{"formula": "tetragonal Ta₂CoRu₅", "sg": "I4/mmm, tetragonal", "xc": "r2SCAN+SOC", "average DOS within approximately ±0.2 eV of the Fermi level [states/eV per atom]": 1.053}
{"formula": "orthorhombic Mg₂Pd₂Al", "sg": "Immm, orthorhombic", "xc": "LDA", "average DOS within approximately ±0.2 eV of the Fermi level [states/eV per atom]": 0.374}
{"formula": "Fe2Co", "sg": "I4/mmm", "case": "at 16 GPa", "xc": "r²SCAN", "average DOS within approximately ±0.2 eV of the Fermi level [states/eV per atom]": 0.385, "average electron speed at the Fermi level [10⁵ m/s]": 5.637, "electron spin polarization in an energy window around EF [%]": -30.86, "largest local magnetic moment (spin contribution) [μB]": 2.849}
{"formula": "TaNbMoP3", "sg": "R3", "xc": "LDA", "average DOS within approximately ±0.2 eV of the Fermi level [states/eV per atom]": 0.439}